First-principles data

1. PdO2 (Pnnm): r2SCAN meta-GGA formation enthalpy -0.45 eV/atom
2. Sc3NiPt2 (No. 164): r2SCAN meta-GGA incompressibility 138 GPa
3. Am2ON (No. 166): r2SCAN meta-GGA formation enthalpy -2.10 eV/atom
4. Y3Ru2Tl (No. 123): r2SCAN meta-GGA formation enthalpy -0.41 eV/atom
5. GdMn4Al8 (I4/mmm): r2SCAN meta-GGA electronic density of states at the Fermi level N(EF) 0.45 per eV per atom
6. Bi3Te2Se (No. 164): r2SCAN+rVV10 rigidity modulus 19.3 GPa, Young's modulus (Y) 48.7 GPa, Poisson's ratio 0.26, ρ 8.01 g cm⁻³, modulus of hydrostatic compression 31.0 GPa, universal anisotropy index (5G_V/GR + KV/KR − 6) 2.2
7. Zr2As (No. 62): r2SCAN meta-GGA C11 212 GPa, C12 103 GPa, C13 61.6 GPa, C22 210 GPa, C23 94.0 GPa, C33 226 GPa
8. Sc3Pd2Al (No. 123): r2SCAN meta-GGA L* 76, CIELAB a* -2, colour coordinate b* 11, chroma C* 11